DFT results

SbH (Aem2) | HSE06+D3(BJ) | calculated VBM–CBM gap: 0.00 eV
Ga2AgSc3 (P4/mmm) | r2SCAN+D3(BJ) | mean atomic volume: 18.7 Å^3/atom
Ru2AlB2 (P4/mbm) | r2SCAN | ΔH_f: -0.36 eV atom⁻¹
Sn6SiO8 (F-43m), +1.12% shear strain between [110] and [001] | r2SCAN (remark: doubtful: the cells may differ in a second way, such as a distortion that only some of them made, so their differences needn't come from the stated change) | directionally averaged long-wavelength refractive index: 2.221